Calculated properties

- outward diffusion of O at the Sc-terminated ScSi(010) surface, axes c < a < b, the most weakly bound atom of an adsorbed layer of 10.3 O atoms/nm² (6 per cell), with the others left on the surface, from its most stable site 2.15 to 4.3 Å deep to that up to 2.15 Å deep: rev-vdW-DF2 + harmonic transition-state theory (remark: not checked against measurements; a whole plane shifted sideways, so it may depend on the slab's size; the saddle leads to a state with a displaced host atom) base-10 logarithm of the rate constant in s⁻¹ at 200 °C 3.0, base-10 logarithm of the rate constant in s⁻¹ at 300 °C 4.7, base-10 logarithm of the rate constant in s⁻¹ at 400 °C 5.9
- clean (100) surface of TiN, surface Ti atom (bonded to 5 N, and to Cl of the adsorbate; 0.1 Å above the adsorbate-free surface's top heavy atom) beside the adsorbed product of the step ZrCl4 → ZrCl3* + Cl*, 0.86 nm⁻² coverage: PBEsol ΔSCF on r²SCAN+rVV10 geometries (remark: its lab check passed, but had no case like this; its calibration, in a metal, may not carry over; the product may have lower forms) Ti 2p3/2 BE (vs. EF, one-point calibration to experiment) 455.21 eV
- monoclinic HfO2(-111) hydroxylated to 2.3 terminal OH/nm² and 2.3 bridging OH/nm², reaction O-H* + GaMe3 → O-GaMe2* + CH4 (first ligand exchange), cell area 1.31 nm²: r²SCAN+rVV10 (remark: other bonds change too) saddle-point distance R(H···C) of the bond formed in the reaction 1.43 Å, saddle-point distance R(Ga···O) of the bond formed in the reaction 1.92 Å, saddle-point distance R(O···H) of the bond broken in the reaction 1.22 Å, saddle-point distance R(Ga···C) of the bond broken in the reaction 2.22 Å, lower bound on the imaginary frequency of the transition state 979 1/cm
- In2O3 in the amorphous phase, O atom (of those within 4 Å) whose 1s level changes most at an O vacancy (charge 0): HSE06 ΔSCF on r²SCAN geometries (remark: not checked against measurements; a learned potential made the glass; most sites may ionize in a larger cell; some sites aren't minima in HSE06; some sites include a lasting rearrangement of the glass) O 1s core-level shift (CLS) averaged over 21 sites and referenced to the mean O binding energy in the defect-free film 0.04 eV, O 1s core-level binding energy shift relative to the O average in the defect-free film (minimum over 21 sites) -0.34 eV, O 1s core-level shift (CLS) from the mean O 1s BE of the defect-free film, maximum across 21 sites 0.55 eV, 1σ of the O 1s CLS (N = 21 sites) 0.29 eV, average O 1s chemical shift for oxygen bonded to 3 In (8 sites, relative to the mean oxygen binding energy in the defect-free film) -0.10 eV, average O 1s chemical shift for oxygen bonded to 4 In (13 sites, relative to the mean oxygen binding energy in the defect-free film) 0.12 eV